Calculated properties

Within mBEEF, Mn2Fe3Sn3 in Pmmm (remark: doubtful: it includes the strain energy of another functional's geometry) is found to have a ΔH_f of 0.1 eV per atom.